Calculated properties

Crystal  Space group  Functional  Result
La₂AgRbBr₈  P2/m  r2SCAN+rVV10  nearest neighbours (Ag–Br) 2.80 Å; nearest neighbours (La–Br) 2.88 Å; nearest neighbours (Rb–Br) 3.28 Å
VTa₃  Cmcm  r2SCAN meta-GGA  nearest neighbours (Ta–V) 2.79 Å; nearest neighbours (Ta–Ta) 2.80 Å
Zn₂La₃Ge₃  Cmcm  r2SCAN meta-GGA  nearest neighbours (Zn–Ge) 2.56 Å; nearest neighbours (La–Ge) 3.04 Å
ZnRh₂Mn  P4/mmm  r2SCAN meta-GGA  nearest neighbours (Mn–Rh) 2.60 Å; nearest neighbours (Rh–Zn) 2.60 Å
Rh₅Ca₂GeSi₂  P4/mbm  r2SCAN meta-GGA  nearest neighbours (Rh–Si) 2.38 Å; nearest neighbours (Rh–Ge) 2.71 Å; nearest neighbours (Ca–Si) 2.77 Å
Rh₂MgY₃  Ibam  r2SCAN meta-GGA  nearest neighbours (Mg–Rh) 2.63 Å; nearest neighbours (Y–Rh) 2.81 Å
TlPuSe4  P4/nbm  r2SCAN+rVV10  nearest neighbours (Se–Se) 2.40 Å; nearest neighbours (Pu–Se) 3.00 Å; nearest neighbours (Tl–Se) 3.41 Å
Ni₆Y₂SiB  R-3m  r2SCAN meta-GGA  nearest neighbours (Ni–B) 1.92 Å; nearest neighbours (Ni–Si) 2.32 Å; nearest neighbours (Y–Ni) 2.83 Å
PdZn₂K₃F₉  P-3m1  r2SCAN meta-GGA  nearest neighbours (Zn–F) 2.01 Å; nearest neighbours (Pd–F) 2.16 Å; nearest neighbours (K–F) 2.89 Å
BaPdGe3  I4mm  r2SCAN meta-GGA  nearest neighbours (Pd–Ge) 2.54 Å; nearest neighbours (Ba–Ge) 3.41 Å
Pt₁₀LaSr  Pmmm  r2SCAN meta-GGA  nearest neighbours (Pt–Pt) 2.69 Å; nearest neighbours (La–Pt) 3.12 Å; nearest neighbours (Sr–Pt) 3.15 Å
YMg5  P6/mmm  r2SCAN meta-GGA  nearest neighbours (Mg–Mg) 2.98 Å; nearest neighbours (Y–Mg) 3.44 Å